cubic Y2O3 (Ia-3), Al on Y's site next to Si on Y's site, charge +1, C1 symmetry, atom: the defect's Si, with 4 O as neighbours; r2SCAN; on-site force constant along the stiffest axis (all other atoms fixed): 40.3 eV/Å²; on-site IFC (intermediate axis, other atoms fixed): 33.6 eV/Å²; on-site force constant along the softest direction (all other atoms fixed): 32.3 eV/Å²
HCOOH on the (211) surface of iridium precovered with 9.1 CO species per nm², 1.09 nm² cell; rev-vdW-DF2; minimum adsorbate–surface O–Ir distance: 2.25 Å; longest O–C bond in the adsorbed species: 1.30 Å; C–H bond distance in the adsorbate: 1.10 Å; O–H bond distance in the adsorbate: 0.99 Å
In-Ga-Zn oxide (amorphous, 5:1:6 metal atomic ratio), Zn atom (bonded to 4 O; 2.58 Å from the defect) at interstitial H (charge -1; as a hydroxyl; nearest metals Zn at 2.6 Å, In at 2.7 Å, Ga at 2.8 Å, In at 2.9 Å and In at 2.9 Å); r2SCAN (remark: such values missed their lab check; a learned potential made the glass; it may ionize in a larger cell; metals trap two of the electrons, and in HSE06 such forms are almost never as stable as charge +1); ⁶⁷Zn NMR quadrupolar coupling parameter C_Q: -19.2 MHz; ηQ: 0.79
CH4 on the (321) surface of molybdenum precovered with 7.2 CH3 species per nm², 1.11 nm² cell; RPBE//rev-vdW-DF2 (remark: the same calculation in rev-vdW-DF2 missed its lab check on clean surfaces; the search may have missed a lower arrangement of the layer); adsorption energy (negative values indicate binding): 0.10 eV; change in adsorption energy relative to the clean surface (positive = weaker binding): -0.01 eV
gas-phase dissociative ionization of the SbCl3–tetrahydrofuran complex to the THF radical cation, neutral SbCl3 and 2 electrons, thf: tetrahydrofuran; PBE0-D3(BJ)//ωB97X-D3(BJ) (remark: not checked against measurements); thermodynamic energy threshold E_thr at 0 K: 9.50 eV
the reaction CH3OH* → CH3O* + H* on Rh(111) precovered with 11.9 O per nm², 1.01 nm² cell; rev-vdW-DF2 (remark: this method missed its lab check on clean surfaces' barriers); activation energy from the adsorbed reactant: 1.44 eV; reverse activation energy relative to the separately adsorbed products: 0.29 eV; energy of the activated complex relative to the reactant in the gas phase: 0.65 eV; change in transition-state energy from the clean surface, with both energies relative to the gas: 0.50 eV
otherwise H-passivated Ge(001)-2×1 surface, reaction Si3H8(g) → Si3H7* + H* (dissociative adsorption) at the two atoms of one dimer (bare Ge and bare Ge), 2.56 nm² cell; transition-state theory on HSE06-D3(BJ)//r2SCAN+rVV10 with a ωB97M-V cluster correction (remark: r2SCAN+rVV10 missed its lab check on barriers); log10 of the rate in s⁻¹ per unoccupied site for gas-phase reactant at 1 Torr crossing the barrier at 300 °C: 1.0; log10 of the rate in s⁻¹ per unoccupied site for gas-phase reactant at 1 Torr crossing the barrier at 400 °C: 0.8; log10 of the rate in s⁻¹ per unoccupied site for gas-phase reactant at 1 Torr crossing the barrier at 500 °C: 0.8; log k (base 10, s⁻¹) referenced to the adsorbed state, T = 300 °C: 6.8; log k (base 10, s⁻¹) referenced to the adsorbed state, T = 400 °C: 7.6; log k (base 10, s⁻¹) referenced to the adsorbed state, T = 500 °C: 8.1
solid Sr(C9H10BN6)2 (C9H10BN6 has SMILES c1cnn([BH-](n2cccn2)n2cccn2)c1), molecular crystal, space group P21/c, 4 formula units per primitive cell; r2SCAN-D4//rev-vdW-DF2 (remark: the same calculation in rev-vdW-DF2 missed its lab check on differences between like compounds); Δ_subH at 298 K: 150.9 kJ/mol